Task: estimate the DFT (PBEsol) result for Ge$_{4}$S$_{2}$Se$_{3}$Sn [R3m].
Answer: length of lattice vector a 3.907 Å, length of lattice vector c 49.33 Å, D$_{calc}$ 5.425 g/cm3, mean nearest-neighbor separation 2.662 Å and minimum interatomic distance 2.587 Å

Task: estimate the MS-PBEl result for Sn$_\text{Pt}$ in Cu3Au-type Cu$_{3}$Pt (site fraction 1/8) (remark: doubtful: it includes the strain energy of another functional's geometry).
Answer: energy of substitution -0.01 eV